[one-shot HSE06 on r2SCAN+rVV10 orbitals and geometries] free-standing fluorite-type CeO2 (Fm-3m) nanosheet with (110) faces and 3 cation layers, bare (remark: not checked against measurements): specific surface energy (mean of both faces) = 1.3 J/m^2, energy relative to the bulk cubic (fluorite, Fm-3m) phase = 1095.6 meV per cation
[PBEsol] β-Si3N4(0001) with surface densities of 6.0 nm⁻² for NH2 and 6.0 nm⁻² for NH, band of the Si-N stretch of NH2 bonded to Si (mixed with the motion of the slab's own bonds; one mode per cell) at the reacting site before the step N-H* + Si(nPr)Cl3 → N-Si(nPr)Cl2* + HCl, 1.5 nm² cell (remark: not checked against measurements): absolute IR intensity A per cell (E-field perpendicular to the surface) = 14 km/mol
[transition-state theory on rev-vdW-DF2//r2SCAN+rVV10] amorphous SiO2 with 4.1 OH per nm², reaction O-H* + (O)2InMe* → (O)3In* + CH4 (later ligand exchange; following O-H* + InMe3 → O-InMe2* + CH4 and then O-H* + O-InMe2* → (O)2InMe* + CH4; the grafted In is bonded to two O of the surface), 1.45 nm² cell (remark: r2SCAN+rVV10 missed its lab check on barriers; may be largely strain; one patch of a glass that a learned potential made): log10 k (s⁻¹) for barrier crossing from the initial state of the path, 100 °C = -4.6, log10 k (s⁻¹) for barrier crossing from the initial state of the path, 200 °C = -1.0, log10 k (s⁻¹) for barrier crossing from the initial state of the path, 300 °C = 1.3, log10 k (s⁻¹) for barrier crossing from the initial state of the path, 400 °C = 3.0
[PBE0-D3(BJ) on r2SCAN+rVV10 geometries] TiSi2O6 in non-crystalline form, reaction Ti-O + H2O → Ti-OH + H-O of one molecule with one Ti-O bond, at the bond with the lowest transition state found (remark: barely checked against measurements; a learned potential made the glass; probably about 0.2 eV too low, to judge by coupled cluster on molecules; the search is unsure in glasses with a metal): E_act with respect to the molecule's most favorable state next to the bond = 0.52 eV
[r2SCAN+rVV10//rev-vdW-DF2] *CH3CHC → *CH2CHC + *H on RuAl(100) (Al-terminated) (remark: the same calculation in rev-vdW-DF2 missed its lab check): Ea from the adsorbed reactant = 1.21 eV
[HSE06 (partly with r2SCAN force constants) + T-matrix and Boltzmann transport] ZnInGaO4 (zinc indium gallium oxide) (R3m, No. 160), substitutional H on the O site, ordered model, (1 Ga + 3 Zn)-coordinated O site, charge +1, no free-carrier scattering, 1e20 defects/cm³, averaged over directions (remark: the same calculation in r2SCAN missed its lab check on dopants that give free carriers; the real, disordered material conducts heat much less well): LTC at 300 K with the defect modelled solely by its mass difference ΔM = 25.3 W/m·K
[scalar-relativistic Hartree-Fock] an isolated pair of neutral Be and Kr atoms, lowest electronic state found, head-on collision, by centre-of-mass energy (remark: not checked against measurements): classical turning point at 1 eV = 2.434 angstrom, classical turning point at 3 eV = 1.831 angstrom, classical turning point at 10 eV = 1.398 angstrom, classical turning point at 30 eV = 1.097 angstrom, classical turning point at 100 eV = 0.777 angstrom, classical turning point at 300 eV = 0.533 angstrom
[B2GP-PLYP-D3(BJ)//ωB97X-D3(BJ)] gaseous O2CH, name: the neutral radical of the formato ligand: EA (adiabatic) = 3.61 eV
[r2SCAN with semicore states] a-InGaZnO (In:Ga:Zn = 1:4:1), O atom (bonded to 1 In, 1 Ga and 2 Zn at 1.85 to 2.28 Å), defect-free, quenched sample 1 (remark: such values missed their lab check; a learned potential made the glass): electric quadrupole coupling constant C_Q of the O-17 nucleus = -3.12 MHz
[ωB97M-V//PBE0-D3(BJ)] the gas-phase reaction [Ca(OEt)2]2 → 2 Ca(OEt)2 (remark: not checked against measurements): ΔH_diss(298 K) = 241.2 kJ mol⁻¹, G(products) − G(reactants) at 298 K and 1 bar = 176 kJ mol⁻¹, G(products) − G(reactants) at 500 K and 1 bar = 129 kJ mol⁻¹, G(products) − G(reactants) at 700 K and 1 bar = 82 kJ mol⁻¹
[PBEsol] Pca2₁ HfO2 with In on 6.25% and Nb on 6.25% of the cation sites, stress-free, one quasi-random Hf28In2Nb2O64 cell, single domain, axis 1 the long one and 3 along the polarization as counted from fluorite (remark: not checked against measurements): 33 component of the piezoelectric stress tensor e = -1.38 C/m², 31 component of the piezoelectric stress tensor e = -1.86 C/m², 32 component of the piezoelectric stress tensor e = -1.44 C/m², 15 component of the piezoelectric stress tensor e = -0.26 C/m², 24 component of the piezoelectric stress tensor e = 0.70 C/m²
[r2SCAN-D4//ωB97X-D3(BJ)] gas-phase dissociative ionization e⁻ + Mo(cod)(CO)4 → Mo(cod)(CO)3⁺ + CO + 2 e⁻, cod: 1,5-cyclooctadiene (remark: not checked against measurements): thermodynamic threshold energy at 0 K = 8.67 eV
[binary-encounter-Bethe (BEB) theory on Hartree-Fock orbitals with an ωB97M-V threshold] gaseous CF2ClBr, name: bromochlorodifluoromethane (remark: not checked against measurements): total electron-impact ionization cross section at 100 eV = 9.45 Å², total electron-impact ionization cross section at 200 eV = 7.85 Å², total electron-impact ionization cross section at 500 eV = 4.80 Å², total electron-impact ionization cross section at 1000 eV = 2.96 Å²
[LDA on r2SCAN+rVV10 geometries] wurtzite Al0.750Mg0.125Zr0.125N, 180° domain wall, (11-20) wall plane, the armchair inversion boundary, one random arrangement of 240 sites (remark: not checked against measurements): domain wall energy per unit area = 258 mJ/m², mean barrier for uniform one-step translation of the domain wall without kinks or nuclei = 179 mJ/m²
[PBEsol] La3RuI3 (P21/m), r2SCAN structure, axes b < a < c (remark: without dispersion, so weakly bound layers or chains may lie too far apart; its Fermi surface is small, so slight doping could change this greatly; it has a gap, or nearly one, in some functional, so may be no metal): ρλ (constant λ, from direction-averaged σ) = 170 ×10⁻¹⁶ Ω m²
[r2SCAN+rVV10] amorphous Al2O3 with 7.2 F/nm², reaction Al* + 3 F* + Al(CH3)3(g) → Al vacancy + AlF2(CH3)(g) + AlF(CH3)2(g) at a top Al atom (originally bonded to 2 O and 2 F), 1.11 nm² cell (remark: this method missed its lab check on which materials etch; one patch of a glass that a learned potential made; the surface is metastable, as it has a lower form): energy change of the overall reaction per etched atom = 2.92 eV
[ωB97M-V//ωB97X-D3(BJ)] gas-phase dissociative electron attachment e⁻ + NEtMe → MeN=CH2 + CH3⁻, parent molecule: ethylmethylaminyl radical (remark: not checked against measurements): thermodynamic threshold energy at 0 K = 0.99 eV
[scalar-relativistic ωB97M-V] an isolated pair of neutral H and La atoms, lowest electronic state found, relative to the separate atoms (remark: not checked against measurements): interaction energy at a separation of 1.2 Å = 3.775 eV, interaction energy at a separation of 1.3 Å = 1.475 eV, interaction energy at a separation of 1.4 Å = -0.106 eV, interaction energy at a separation of 1.5 Å = -1.198 eV, interaction energy at a separation of 1.6 Å = -1.944 eV
[r2SCAN+rVV10] CF3COOH/(2×1)-O/W(110) with half a monolayer of threefold-site O, coverage 0.88 per nm², intact: Q_Bader(adsorbate), net = -1.02 e, adsorbate-induced work function change = 0.20 eV
[r2SCAN+rVV10] Te-doped monoclinic Hf0.5Zr0.5O2 (P21/c) with 6.25% of cation sites substituted, stress-free, one quasi-random Hf15Zr15Te2O64 cell (remark: not checked against measurements): bulk modulus K (VRH) = 193 GPa, shear modulus G (VRH) = 93 GPa
[PBE0-D3(BJ)] gas-phase reaction Fe(CO)4(N2) → Fe(CO)4 + N2: d(Fe-N) to the leaving ligand in the reactant = 1.877 angstrom, summed Wiberg-Mayer bond order to the departing ligand = 0.43, compliance-based force constant of the bond that breaks = 181 N/m, total Bader charge of the departing ligand in the reactant complex = -0.11 e, vertical electronic dissociation energy (unrelaxed fragments) = 135 kJ mol⁻¹
[HISS] threefold-coordinated Si atom with one dangling bond and three C neighbours, near the interface between Al2O3 and 4H-SiC(0001), 0.9 Å into the 4H-SiC from interface 1, the Si face, (0001), of 4H-SiC against Al2O3, total charge +1, reaction: among the atoms of Si-H + H in a bond of the channel, a step that breaks C-H, Si-H and Al-O and forms O-H (remark: one path at one site in one model; a more direct path may be much lower; an end point may not be fully relaxed; more than one step, with one saddle converged; not checked against measurements): Ea (forward) = 0.16 eV
[CCSD(T)//PBE0-D3(BJ)] gas-phase reaction TaBr5 + H2 → TaHBr4 + HBr (remark: not checked against measurements): reaction enthalpy at 298 K = 105.8 kJ mol⁻¹
[CCSD(T)//ωB97X-D3(BJ)] the gas-phase dissociative ionization e⁻ + SF4Cl → SF4 + Cl⁺ + 2 e⁻ (remark: not checked against measurements): thermodynamic threshold energy at 0 K = 13.01 eV
[rev-vdW-DF2] lone Cu ad-atom directly on NiAl(110), with no layer in between (remark: the same calculation in r2SCAN+rVV10 missed its lab check on barriers): ΔE_hop, easy direction = 0.361 eV
[r2SCAN (VASP)] AlN (aluminum nitride) (F-43m, No. 216), In_Al at the (111) intrinsic stacking fault, charge 0: V_rel (far from the fault) = 8.9 Å3
[r2SCAN] TaSi2 (tantalum silicide) (P6222, No. 180), Ti diffusion via vacancies, on Ta's site, paired with a vacancy of Ta: Bader charge on Ti at the saddle point = 1.25 e, Ti magnetic moment at the saddle point = 0.0 Bohr magnetons, V_rel (saddle point) = 2.7 Å3, minimum Ti-Si distance at the transition state = 2.56 angstrom, minimum Ti-Ta distance at the transition state = 3.24 angstrom
[r2SCAN+rVV10] one bismuth atom on free-standing monolayer 1H-MoS2 with oxygen in place of one sulfur of the upper face, where it lands from below (remark: this method missed its lab check): vertical displacement from the sheet midplane, upward positive = -4.55 angstrom
[CCSD(T)//ωB97X-D3(BJ)] reaction Si(SH)3(g) + e⁻ → Si(SH)2(g) + SH⁻(g) (remark: not checked against measurements): thermodynamic threshold energy at 0 K = -0.37 eV
[transition-state theory on r2SCAN+rVV10 with RPBE's prefactor] single Cu adatom on the Co(0001) surface alloy with 25 at.% Ru in the outermost layer (remark: not checked against measurements; the added element's arrangement is assumed): jump rate per path along the easiest diffusion direction at 25 °C = 7.2e+08 s⁻¹, jump rate per path along the easiest diffusion direction at 100 °C = 3.4e+09 s⁻¹, jump rate per path along the easiest diffusion direction at 250 °C = 2e+10 s⁻¹, jump rate per path along the easiest diffusion direction at 400 °C = 5.3e+10 s⁻¹
[transition-state theory on r2SCAN+rVV10] bare C54 TiSi2(001) surface, reaction [CH3O]* + Hf(NMe2)4 → NMe2* + [CH3O]Hf(NMe2)3 (Hf(NMe2)4 = tetrakis(dimethylamido)hafnium) at a full inhibitor layer of trimethoxy(propyl)silane (bound by Si(nPr)(OMe)3 → SiC5H13O2* + CH3O*; 1.3 per nm²), 1.57 nm² cell, gas at 10 Pa (remark: not checked against measurements; a higher saddle may lie on the way; an unconfirmed saddle; the slab has a lower form; with estimated vibrations): log10 of the pre-exponential factor for the reaction from the adsorbed state in s⁻¹ at 250 °C = 8.1, log10 k_fwd (k_fwd in s⁻¹, adsorbed reactant) at 250 °C = -2.6
[PBE0-D3(BJ)//ωB97X-D3(BJ)] gaseous Co(tBu-dad), name: (1,4-di-tert-butyl-1,4-diazabutadiene)cobalt (remark: not checked against measurements; a ground state's spin is unsure): IP_vert = 5.44 eV, IE_ad = 5.28 eV, EA (adiabatic) = 0.94 eV, vertical electron detachment energy of the anion = 1.03 eV